DFT results

crystal & system & functional & remark & electronic contribution to the reaction energy [eV] & Δ$_r$G at 200 °C, p$_i$ = 1 bar for every gas [eV] & Δ$_r$G at 300 °C, p$_i$ = 1 bar for every gas [eV] & Δ$_r$G at 400 °C, p$_i$ = 1 bar for every gas [eV] \\
\hline
reaction 2 Al(CH3)3(g) + MoO2I2(g) → Mo(s) + 2 AlI(g) + 2 CO(g) + H2(g) + 4 CH4(g) & - & optB88-vdW//rev-vdW-DF2 & this method missed its lab check, putting depositions too far uphill & 3.17 & -0.44 & -1.13 & -1.80 \\
reaction Ru(cymene)(tmm)(g) + 28 O3(g) → Ru(s) + 14 CO2(g) + 10 H2(g) + 28 O2(g) & cymene: p-cymene, tmm: trimethylenemethane & rev-vdW-DF2 & this method missed its lab check, putting depositions too far uphill & -91.27 & -107.43 & -110.52 & -113.58 \\